Calculated properties

[RPBE] TlCl (space group Pm-3m), in the TlBr lattice: calculated E_gap = 2.4 eV; vs experimental value: unstrained TlCl (cubic, Pm-3m): band gap = 3.2 eV